Simulation summary

When an O atom (neighbours Ga at 1.82 Å (which has 5 O), Zn at 1.87 Å (4 O), Zn at 1.95 Å (5 O)) in amorphous In-Ga-Zn-O (In:Ga:Zn = 2:1:2) (defect-free, melt-quenched sample 2) is calculated with LAK ΔSCF on r2SCAN geometries (remark: not checked against measurements; a learned potential made the glass), the core-level O 1s binding-energy shift (relative to its element's mean in the defect-free film) is -0.17 eV.

When a vacancy of N in h-BN [P63/mmc] (at the measured lattice, charge 0, spin 1/2, about Cs symmetry, nucleus: N with 3 B at 1.44 to 1.45 Å, 3.94 Å from the atom with the most spin, mean of 2 alike) is calculated with HSE06, the isotropic ¹⁴N hyperfine coupling a is 0.75 MHz, the axial ¹⁴N hyperfine coupling b (A∥ = a + 2b) is 0.25 MHz, the quadrupole coupling eQVzz/h of ¹⁴N is -0.08 MHz, the net spin on the atom (in its Voronoi cell) is 0.005 electrons and the net p spin on the atom (in its PAW sphere) is 0.002 electrons.

We ran r2SCAN ΔSCF on r2SCAN+rVV10 geometries on an N atom (bonded to 2 H and N) of intact adsorbed N2H4 on a-Al2O3 (7.2 F/nm²) (adsorbed at a surface density of 0.90 × 10¹⁴ per cm²) (remark: not checked against measurements; one small patch, and a learned potential made the glass; the surface is metastable, as it has a lower form) and found that its core-level N 1s binding-energy shift (relative to N bonded to 2 H and N in gaseous N2H4) is 1.26 eV, its initial-state part of the N 1s shift (relative to N bonded to 2 H and N in gaseous N2H4) is 2.20 eV and its final-state (screening) part of the N 1s shift (relative to N bonded to 2 H and N in gaseous N2H4) is -0.94 eV.

When solid Hf(C6H10NO2)2(OtBu)2 (C6H10NO2 has SMILES CC([O-])=CC(=O)N(C)C) (hypothetical molecular crystal isostructural with its titanium counterpart, space group C2/c, 2 formula units per primitive cell) is calculated with rev-vdW-DF2, the density is 1.550 g/cm³ and the lattice constant along the unique axis is 15.448 Å.

We ran ωB97M-V//PBE0-D3(BJ) on the gas-phase reaction Ru(acac)2(cod) → Ru(acac)(cod) + acac (acac: acetylacetonato, cod: 1,5-cyclooctadiene) (remark: not checked against measurements) and found that its bond dissociation enthalpy at 298 K is 291.3 kJ/mol, its Gibbs energy of reaction at 298 K and 1 bar is 220 kJ/mol, its Gibbs energy of reaction at 500 K and 1 bar is 170 kJ/mol and its Gibbs energy of reaction at 700 K and 1 bar is 121 kJ/mol.

When the Zn(i) defect in orthorhombic tantalum(V) nitride is calculated with DD-RSH-CAM, the distance from the Zn atom to its nearest neighbour, N (charge +2) is 2.19 Å.

When Sb replacing Si at the 90° Lomer dislocation in Si (silicon) [Fd-3m] (Burgers vector 1/2⟨110⟩, line along ⟨110⟩, glide plane (001), core structure: 5/7 ring, one defect per 15.4 Å of line) is calculated with HSE06 on r2SCAN geometries (remark: the same calculation in r2SCAN missed its lab check; the crystal between the cell's cores is strongly sheared), the binding energy to the dislocation (positive if they attract, charge +1) is 0.55 eV.

We ran scalar-relativistic r2SCAN on an isolated Co⁰–In⁰ atom pair (lowest-energy electronic state found) and found that its energy of the next electron configuration found above the lowest (0.3 Å apart) is 0.99 eV, its energy of the next electron configuration found above the lowest (0.35 Å apart) is 0.30 eV, its energy of the next electron configuration found above the lowest (0.45 Å apart) is 0.45 eV, its energy of the next electron configuration found above the lowest (0.5 Å apart) is 0.39 eV, its energy of the next electron configuration found above the lowest (0.7 Å apart) is 0.52 eV and its energy of the next electron configuration found above the lowest (0.8 Å apart) is 0.61 eV.

We ran r²SCAN on NiSi (nickel monosilicide) [Pnma] (MnP structure with b < a < c, under (001) biaxial tension, equal in-plane strains, zero out-of-plane normal stress) and found that its volume change (at 14% biaxial strain) is 7.6 %.

When the first transition state in the aqueous cleavage of the Si-N bond of Si(CH3)2(NH2)-NHSiH3 (a cluster model of SiCN) by water (helped by H3PO4) (3 further explicit waters, etchant at 1 mol/L, associative path; at this point: Si-O forms) is calculated with B3LYP-D4/C-PCM, the Si-N distance (bond to the leaving group) is 1.745 Å, the magnitude of the imaginary frequency is 76 cm-1, the Si-O distance (forming bond) is 2.394 Å and the angle between the forming bond and the bond to the leaving group is 85 degrees.

When beta-NbPd3 [Pmmn] (relaxed using the r2SCAN functional, c the shortest axis and b the longest) is calculated with PBEsol, the ballistic conductance per area (across the (001) plane) is 0.260 ×10¹⁵ S/m², the ballistic conductance per area (across the (100) plane) is 0.595 ×10¹⁵ S/m², the ballistic conductance per area (across the (010) plane) is 0.203 ×10¹⁵ S/m², the ballistic conductance per area (across the (110) plane) is 0.554 ×10¹⁵ S/m², the ballistic conductance per area (across the (101) plane) is 0.437 ×10¹⁵ S/m² and the ballistic conductance per area (across the (011) plane) is 0.259 ×10¹⁵ S/m².

We ran LAK on r2SCAN geometries on a Ga atom (neighbours O at 1.82, 1.82, 1.84 and 1.96 Å; nearest metal Zn at 2.95 Å; 2.44 Å from the defect) at interstitial H (charge +1; as a hydroxyl; nearest metals Ga at 2.4 Å, In at 2.7 Å, In at 2.7 Å, Ga at 2.9 Å and Ga at 3.1 Å) in amorphous In-Ga-Zn-O (In:Ga:Zn = 4:1:1) (remark: such values missed their lab check; a learned potential made the glass) and found that its quadrupole coupling C_Q of ⁷¹Ga is 23.8 MHz and its field-gradient asymmetry η is 0.39.

When free-standing wz-ZnO(0001) (bulk space group P6_3mc, thickness of 3 cation layers) (2×2 cell, with 1 × (O²⁻ added on the positive face and O²⁻ taken off on the negative face) per 36 Å² cell) is calculated with r2SCAN+rVV10 (remark: not checked against measurements), the change from the bulk in the spacing between cation layers 1 and 2 (counted from the polarization's positive face) is 0.0 % and the change from the bulk in the spacing between cation layers 2 and 3 (counted from the polarization's positive face) is -0.2 %.

When the reaction MoO2(CH3)Cl* → MoO2Cl* + CH3* on Mo(110) is calculated with harmonic transition-state theory on rev-vdW-DF2 (remark: this method missed its lab check on barriers; the barrier may be too low, as DFT didn't follow the whole path), the log10 of the forward rate constant in s⁻¹ (200 °C) is 9.9, the log10 of the forward rate constant in s⁻¹ (300 °C) is 10.4, the log10 of the forward rate constant in s⁻¹ (400 °C) is 10.8 and the log10 of the backward rate constant in s⁻¹ (300 °C, per site at unit coverages) is 6.6.

We ran DD-PBE0 on HSE06 geometries on the Mg(Si)–C(Si) center in alpha-quartz silica (charge state -1, total spin 1/2, approximate point group C1) and found that its net spin on all the C atoms is 0.00 electrons, its net spin on all the Mg atoms is 0.00 electrons, its net spin on all the O atoms is 1.00 electrons and its net spin on all the Si atoms is 0.00 electrons.

When an O atom (bonded to 1 Ga and 2 Zn; 3.24 Å from the defect) at interstitial H (charge -1; as H on metal; nearest metals Zn at 1.6 Å, Zn at 1.8 Å, Zn at 2.8 Å, Zn at 3.2 Å and Ga at 3.3 Å) in gallium zinc oxide (amorphous, 1 Ga per 2 Zn) is calculated with LAK on r2SCAN geometries (remark: such values missed their lab check; a learned potential made the glass; usually not the lowest form at this charge; includes a lasting rearrangement of the glass), the quadrupole coupling C_Q of ¹⁷O is 3.93 MHz.

We ran RPBE//rev-vdW-DF2 on the reaction TaCl3* → TaCl2* + Cl* on Si-terminated TaSi2(10-12) (remark: the surface itself rearranges; may be bound too weakly, as this method favours another spin; the saddle is mainly another motion than the bond's breaking) and found that its activation barrier from the adsorbed reactant is 0.34 eV.

When the W-terminated WC-type WC(0001) / hcp Ru(0001) junction (bottom-to-top order, 13:16 surface-cell match, maximum strain 1.5%, 14° twist between close-packed rows of successive crystals) is calculated with PBEsol (remark: the same calculation in r2SCAN missed its lab check; an idealized interface), the work of adhesion (between the lower WC and the upper Ru) is 5.35 J/m².

We ran r²SCAN on an In atom (with a share of the trapped electrons; neighbours O at 2.14, 2.15, 2.31 and 2.33 Å; nearest metal In at 3.04 Å; 2.55 Å from the defect) at interstitial H (charge -1; as a hydroxyl; nearest metals In at 2.5 Å, In at 2.6 Å, In at 2.7 Å, Zn at 2.8 Å and In at 2.8 Å) in amorphous In-Ga-Zn oxide (In:Ga:Zn = 3:1:1) (remark: such values missed their lab check, which had only other elements; a learned potential made the glass; metals trap two of the electrons, and in HSE06 such forms are almost never as stable as charge +1; includes a lasting rearrangement of the glass) and found that its quadrupole coupling C_Q of ¹¹⁵In is -405 MHz and its field-gradient asymmetry η is 0.32.

We ran RPBE ΔSCF on r2SCAN+rVV10 geometries on an N atom (bonded to 2 C and Si, and to Al of the surface) of intact adsorbed SiH3(NEt2) on NiAl(110) (clean surface) (adsorbed at a surface density of 1.08 × 10¹⁴ per cm²) (remark: its lab check passed, but had no case like this) and found that its core-level N 1s binding energy (from the Fermi level, calibrated to one measured line) is 399.07 eV.

When Y/Ga co-doped Hf0.5Zr0.5O2 (6.25/6.25 cat.%, antipolar o-phase, Pbca) with 3.12% of its O sites vacant for charge balance (relaxed lattice parameters and positions (zero stress), one Hf14Zr14Y2Ga2O62 SQS, no configurational averaging) is calculated with PBEsol (remark: not checked against measurements), the shortest edge of the pseudocubic cell is 5.024 Å, the middle edge of the pseudocubic cell is 5.086 Å and the longest edge of the pseudocubic cell is 5.227 Å.

When a Si dangling bond (backed by three C) with added F (charge 0; 0.2 Å into the 4H-SiC from the interface; nearest its centre are F at 0.8 Å, Si at 0.8 Å and C at 2.2 Å) in a stack of 4H-SiC(11-20) with an overlayer of SiO2 is calculated with PBEsol on HSE06 geometries (remark: atoms' shifts narrowly missed their lab check; one small model of the interface), the initial-state Si 2p binding-energy shift caused by the defect (one atom 0.8 Å from the defect's centre) is 0.62 eV, the initial-state C 1s binding-energy shift caused by the defect (mean over 2 atoms 2.2 Å from the defect's centre, the lower in value of 2 sorts there) is 0.01 eV, the initial-state C 1s binding-energy shift caused by the defect (one atom 2.2 Å from the defect's centre, the higher in value of 2 sorts there) is 0.09 eV, the initial-state O 1s binding-energy shift caused by the defect (one atom 2.4 Å from the defect's centre) is -0.04 eV, the initial-state Si 2p binding-energy shift caused by the defect (one atom 2.8 Å from the defect's centre) is 0.02 eV and the initial-state Si 2p binding-energy shift caused by the defect (mean over 2 atoms 3.0 Å from the defect's centre) is 0.03 eV.

When the reaction CF3CH2CHF2(g) + e⁻ → CHF2CHCF3⁺(g, rearranged) + H⁻(g) + e⁻ (parent molecule: 1,1,1,3,3-pentafluoropropane) is calculated with CCSD(T)//ωB97X-D3(BJ) (remark: not checked against measurements), the thermochemical threshold energy at 0 K is 12.87 eV.

When the gas-phase dissociative electron attachment e⁻ + MePO3H2 → PO(OH)2 + CH3⁻ (parent molecule: methylphosphonic acid) is calculated with PBE0-D3(BJ)//ωB97X-D3(BJ) (remark: not checked against measurements), the thermochemical threshold energy at 0 K is 3.93 eV.